Calculated properties

| Compound | Symmetry | System | Theory | Remark | Result |
|---|---|---|---|---|---|
| aqueous reaction of water with the SiO2 model cluster Si(OH)2F-OSiH3 that breaks the Si–O bond | - | no extra explicit waters, [etchant] = 1 mol/L, by an associative mechanism | ωB97M-V/SMD//B3LYP-D4 | this method missed its lab check | ΔG‡ component at 25 °C from the electronic energy in vacuum 87.8 kJ/mol; implicit solvation term in ΔG‡ (25 °C) 5.0 kJ/mol; ZPE correction to the activation free energy at 25 °C 3.5 kJ/mol; thermal enthalpy component of the free energy barrier at 25 °C -5.7 kJ/mol; entropic component of the activation free energy (−TΔS, 25 °C) 35.1 kJ/mol |
| GaAs (gallium arsenide) | - | Ga vacancy next to Ga-site Si, lowest-energy structure taken separately for each charge | DD-r²SCAN | the spin is unsure | V_rel (q = 0) -15.4 Å^3; (dE_f/dε_∥)_min over orientations, (001) biaxial strain, tension positive, q = 0 48 meV/%; (dE_f/dε_∥)_max over orientations, (001) biaxial strain, tension positive, q = 0 100 meV/%; strain derivative of the defect formation energy for uniaxial stress along [110] (tensile strain positive), charge state 0, minimum over defect orientations -8 meV/%; strain derivative of the defect formation energy for uniaxial stress along [110] (tensile strain positive), charge state 0, maximum over defect orientations 60 meV/% |
| Ta(CH3)2Cl adsorbate on the Al termination of Al3Ta(110) with an existing C2H5 adlayer (2.9 C2H5 nm⁻²) | - | simulation cell of 1.4 nm² in the surface plane | rev-vdW-DF2 | this method missed its lab check on clean surfaces | formation energy referenced to solid Ta and gas-phase CH4, HCl and H2 -0.13 eV; change in adsorption energy relative to the clean surface (positive = weaker binding) -0.11 eV |
| m-hafnia | - | O vacancy next to Hf-site In, lowest-energy structure taken separately for each charge | r2SCAN | not checked against measurements | lowest principal value of the elastic dipole tensor for q = -1, EF = E_VBM (positive = expansive) 0.0 eV; intermediate principal value of the elastic dipole tensor (positive = expansive) for charge state -1, Fermi level at the VBM 1.4 eV; elastic dipole tensor, max. principal value (q = -1, EF at VBM, > 0 for expansion) 3.1 eV |
| non-crystalline In–Ga–Zn oxide with [In]:[Ga]:[Zn] = 2:3:1 | - | O atom (bonded to 1 In and 2 Ga at 1.84 to 2.13 Å), pristine, quenched model 6 | r2SCAN | such values missed their lab check; a learned potential made the glass | ¹⁷O quadrupole coupling constant (C_Q) 6.27 MHz; quadrupole asymmetry parameter η 0.52 |
| gaseous BH(tBu)2 | - | name: bis(tert-butyl)borane | B2GP-PLYP-D3(BJ)//ωB97X-D3(BJ) | not checked against measurements; more diffuse functions might bind the anion more; the ion is at best metastable | adiabatic electron affinity (EA_a) -0.32 eV; vertical detachment energy (VDE) of the anion 0.06 eV |
| initially clean Ag(100) after adsorption of 6.0 F atoms per nm² | - | lateral cell area of 1.33 nm² | r²SCAN+rVV10 | from a provisional projection | ICOHP_avg,before of retained Ag–Ag back bonds for surface Ag that ends up bonded to 2 added F -0.65 eV; mean ICOHP per intact Ag–Ag back bond in the modified surface, surface Ag carrying 2 added F -0.57 eV |
| clean Cu(111) | - | C atom (in C6H14N; bonded to 3 H and C; one of 4 alike) of the adsorbed product of the step SiH3(NiPr2) → SiH3* + NiPr2*, adsorbate coverage of 1.14 per nm² | RPBE ΔSCF on r²SCAN+rVV10 geometries | not checked against measurements; the product may have lower forms | vacuum-referenced C 1s binding-energy shift (work function of the adsorbate-free surface added) vs. gas-phase SiH3(NiPr2) (C bonded to 3 H and C) -1.34 eV |
| [MoO(C2H6O7P2)(OH)(H2O)2] in water | - | distorted octahedral, doublet, ligand bound by 2 phosphoryl O, protonated at alcohol O and phosphoryl O ×2; ligand, in any protonation state: 1-hydroxyethane-1,1-diphosphonate | ωB97M-V/SMD//B3LYP-D4 with no outer waters | - | minimum Wiberg bond order for Mo–O(P) bonds to the ligand 0.33; greatest Mo–phosphoryl O bond order (Wiberg) to the ligand 0.59; Mo–O(oxo) WBI 1.97; WBI(Mo–OH) 0.72; min. Mo–O(aqua) Wiberg bond order (WBO) 0.32; largest Mo–water Wiberg bond order 0.34 |
| a regular Si-O bond near the interface of SiO2 on Si(001) | - | 0.7 Å into the amorphous SiO2 from interface 1, total charge 0, reaction: among the atoms of Si-O + HF, a step that breaks F-H and forms Si-F and O-H | HISS + transition-state theory with a kT/h prefactor | one path at one site in one model; a more direct path may be much lower; not checked against measurements | log10 k_−1 (k_−1 in s⁻¹, reverse step, ZPE-corrected) at 125 °C 9.5; log10 k_−1 (k_−1 in s⁻¹, reverse step, ZPE-corrected) at 400 °C 11.1 |
| H interstitial near the interface of pseudomorphic Al0.5Ga0.5N with GaN(0001) | - | in GaN, 2.7 Å from the Ga-face GaN(0001)/Al0.5Ga0.5N interface (no. 1), bonded to 1 N for q = +1 and 3 Ga for q = -1 | TASK | one site in one model; its depth differs with its charge; the same calculation in HSE06 missed its lab check | defect effective U parameter centered on charge state 0 -1.92 eV |
| the gas-phase abstraction IrCl3 + SiCl3 → IrCl2 + SiCl4 | - | - | PBE0-D3(BJ)//ωB97X-D3(BJ) | the same calculation in ωB97M-V missed its lab check on transition metals' reaction enthalpies; strong spin-orbit coupling is left out | enthalpy of reaction at 298 K -200.6 kJ/mol |
| a single Nb adatom at a B step (with a triangular microfacet) of Pt(111) | - | - | transition-state theory on PBEsol | the same calculation in r2SCAN+rVV10 missed its lab check on barriers; the adatom is metastable, as it's lower once it enters or rearranges the surface | per-path rate constant for hopping along the foot of the step at 25 °C 13 s⁻¹; per-path rate constant for hopping along the foot of the step at 100 °C 2400 s⁻¹; per-path rate constant for hopping along the foot of the step at 250 °C 900000 s⁻¹; per-path rate constant for hopping along the foot of the step at 400 °C 2.4e+07 s⁻¹ |
| aqueous reaction HF + H16GeSi9 (SMILES [SiH2]1[SiH]2[SiH2][SiH]3[SiH2][SiH]1[SiH2][SiH]([SiH2]2)[GeH2]3) → H17FGeSi9 (SMILES F[SiH]1[SiH2][SiH]2[SiH2][SiH]([GeH3])[SiH2][SiH]([SiH2]1)[SiH2]2) | - | undissociated solutes at 1 mol L⁻¹ in pure water, no explicit solvent molecules | r²SCAN-D4/SMD//B3LYP-D4 | checked against only a few measurements; the continuum hydrates HF too weakly | ΔG_rxn at 25 °C -41.1 kJ/mol |
| Sn_i in amorphous Ta2O5 | - | ground-state site in each structural model, averaged over models | HSE06 on r²SCAN geometries | not checked against measurements; a learned potential made the glass | trap level Et − Ev (4+/2+) 2.28 eV |
| amorphous In-Ga-Zn oxide (In:Ga:Zn = 3:1:2) | - | O atom (neighbours Ga at 1.82 Å (which has 4 O), Ga at 1.85 Å (4 O), In at 2.17 Å (5 O)), defect-free, quenched sample 5, 1 eV broadening, energy scale calibrated to ZnO's measured peak | r²SCAN with half a core hole | such values missed their lab check; a learned potential made the glass | onset energy of the oxygen K-edge NEXAFS spectrum at the 0.25 Mb level 532.66 eV; O K-edge XAS centroid (528–548 eV) 539.05 eV; energy position of peak 1 of 2 in the O K-edge X-ray absorption near-edge structure 537.2 eV; O K-edge XAS peak position (peak 2 of 2) 544.6 eV |
| β-Si3N4(0001) bearing 6.0 NH2 groups and 6.0 NH groups per nm² | - | reaction Cr(CO)6 → Cr(CO)5* + CO (neutral ligand's displacement), 1.50 nm² slab cell | r²SCAN+rVV10 | - | d(Cr-N) of the new bond, product 2.23 Å |
| a-GaZnO (Ga:Zn = 2:1) | - | O atom (bonded to 2 Ga and 1 Zn; 3.66 Å from the defect) at an O vacancy holding one H (charge +1; as H on metal; the missing O was bonded to 3 Ga; nearest metals Ga at 1.6 Å, Ga at 2.7 Å, Ga at 3.2 Å, Ga at 3.4 Å and Zn at 3.4 Å) | r2SCAN | such values missed their lab check; a learned potential made the glass; the sign means little, as η is near 1 | ¹⁷O quadrupole coupling constant (C_Q) 4.63 MHz; quadrupole asymmetry parameter η 0.98 |
| rutile TiO2 | P42/mnm | Tc on Ti's site, net spin 1 μB at charge +2 and 2 μB at charge +1 | HSE06 | depends on the cell's size; such barriers missed their lab check, and real ones can be far lower | electron capture barrier from Marcus theory (initial charge state +2) 0.32 eV |
| H-terminated Si0.5Ge0.5(100)-(2×1) with one H per dimer atom | - | etch step (*Ge)(*Si)(*SiH)GeH + HF(g) → (*Ge)(*Si)GeHF + *SiH2 (HF breaking the Ge-Si dimer bond), bond cleavage at the Ge initially bound to H (1.54 Å), Si (2.40 Å), Si (2.46 Å) and Ge (2.44 Å), the broken bond being 2.46 Å long, 1.22 nm² cell | RPBE//r²SCAN+rVV10 | r2SCAN+rVV10 missed its lab check on barriers; one random arrangement of the alloy | activation energy from the adsorbed state 1.45 eV; barrier height relative to the separated reactants 1.48 eV; Ea,rev 1.60 eV; overall activation energy (maximum energy increase from any state to any subsequent state) 1.48 eV |
| CH3CH2CH2CH* → CH3CH2CH2C* + H* on Ir(100) | - | - | r²SCAN+rVV10//rev-vdW-DF2 | not checked against measurements | reaction energy at infinite separation of the adsorbed species -0.97 eV |
| gaseous MoCl(NCMe)2 | - | name: bis(acetonitrile)chloromolybdenum | G0W0@ωB97X-D3(BJ)//ωB97X-D3(BJ) | not checked against measurements | binding energy of the occupied level numbered 19 from the HOMO, degenerate sets counted once 27.9 eV |
| the gas-phase dissociation Co(EtCp)(OH) → Co(EtCp) + OH | - | - | r²SCAN-D4//ωB97X-D3(BJ) | not checked against measurements | 0 K bond dissociation energy 4.28 eV |
| HfSiO4 (hafnium silicate) | I41/amd | Hf-site Er | r2SCAN | - | net atomic charge of Er from Bader analysis, defect charge state -1 2.27 e |
| SiGe (F-43m) with Cd on 3.12% of the Ge sites (7.3×10²⁰ cm⁻³) | - | ordered alloy, periodic array of neutral dopants, at the undoped r2SCAN lattice, no spin-orbit coupling | TASK on r²SCAN geometries | not checked against measurements | conduction band energy at the L point with respect to the CBM in the pristine host 0.541 eV; conduction valley shift (EL − Ec)_doped − (EL − Ec)_undoped 0.013 eV |
| a-GaZnO (Ga:Zn = 5:1) | - | Zn atom (neighbours O at 1.92, 2.00, 2.04 and 2.12 Å; nearest metal Ga at 3.08 Å; 2.84 Å from the defect) at interstitial H (charge +1; as a hydroxyl; nearest metals Ga at 2.3 Å, Zn at 2.4 Å, Zn at 2.8 Å, Ga at 3.0 Å and Ga at 3.3 Å) | LAK on r²SCAN geometries | such values missed their lab check; a learned potential made the glass | ⁶⁷Zn NMR quadrupolar coupling parameter C_Q -25.9 MHz; quadrupole asymmetry parameter η 0.76 |
| solid C6H12BNO3 (SMILES C1C[N+]23CCO[B-]2(O1)OCC3) | - | molecular crystal, space group Pca21, 4 formula units per primitive cell | PBE0-D4//rev-vdW-DF2 | the same calculation in rev-vdW-DF2 missed its lab check on differences between like compounds; melting and decomposition are ignored; the molecule's bonding changes as it leaves the crystal | log10(p_vap/Pa) at 25 °C -3.2; log10(p_vap/Pa) at 150 °C 2.2; log10(p_vap/Pa) at 200 °C 3.6; log10(p_vap/Pa) at 250 °C 4.7; temperature giving 1 Torr saturation vapor pressure over the solid 420 K |
| a-GaZnO (Ga:Zn = 1:1) | - | Ga atom (bonded to 4 O; 3.86 Å from the defect) at an O vacancy holding two H (charge 0; as two H on metals; the missing O was bonded to 2 Ga and 1 Zn; nearest metals Ga at 1.8 Å, Zn at 2.0 Å, Zn at 3.0 Å, Zn at 3.1 Å and Ga at 3.2 Å) | r2SCAN | such values missed their lab check; a learned potential made the glass; includes a lasting rearrangement of the glass | ⁷¹Ga quadrupolar coupling constant C_Q 5.3 MHz; quadrupole asymmetry parameter η 0.48 |
| amorphous HfO2 film on amorphous InGa3Zn2O8 | - | added Ti atom (bonded to 6 O at 1.79 to 2.22 Å; 2.4 Å into the amorphous InGa3Zn2O8 from the interface) at Ti on Ga's site with added H (charge +2; 2.7 Å into the amorphous InGa3Zn2O8 from the interface) in a stack | PBEsol ΔSCF on HSE06 geometries | atoms' shifts narrowly missed their lab check; one small model of the interface; includes a wider rearrangement of the stack; a final state kept from drawing electrons into an empty level | Ti 2p3/2 photoelectron binding energy Eb (from the a-InGa3Zn2O8 valence-band top, scale anchored to one experimental line) 456.33 eV |
| MgO (magnesium oxide) | - | O vacancy next to Mg-site Ti, charge +1, spin 1/2, about C2v symmetry, nucleus: Ti with 5 O at 2.01 to 2.13 Å, part of the defect and with the most spin | PBEsol on HSE06 geometries | transition-metal guests' couplings missed their lab check; much of the isotropic part may be the PAW potential's error; the orbital term is left out, and may be large | ⁴⁷Ti isotropic hyperfine coupling constant 24.8 MHz |
| HfB2 (hafnium diboride) | P6/mmm | Ta_i migration | r2SCAN | not checked against measurements; may not be converged with the cell's size; a lower path may be missing | transition-state solution energy of Ta, highest saddle, vs. elemental bulk Ta 16.44 eV |
| gaseous BMe2(CH2tBu) | - | name: dimethyl(neopentyl)borane | binary-encounter-Bethe (BEB) theory on G0W0 levels//ωB97X-D3(BJ) | not checked against measurements | electron-impact ionisation rate coefficient for Maxwellian electrons at kT = 2 eV 3.7e-16 m³/s; electron-impact ionisation rate coefficient for Maxwellian electrons at kT = 3 eV 3.7e-15 m³/s; electron-impact ionisation rate coefficient for Maxwellian electrons at kT = 5 eV 2.8e-14 m³/s; electron-impact ionisation rate coefficient for Maxwellian electrons at kT = 10 eV 1.6e-13 m³/s |